DFT results

gray Se (+4.5% [11-20] uniaxial strain) was studied in r²SCAN+D3(BJ), where its mh* (harmonic average over directions) equals 0.417 m₀, its strain energy equals 1.340 meV atom⁻¹ and its axial stress under uniaxial loading (tensile positive) equals 0.360 GPa. In the lab, unstrained Se (trigonal, P3121) shows a hole mass of 1.4 m_e (density-of-states).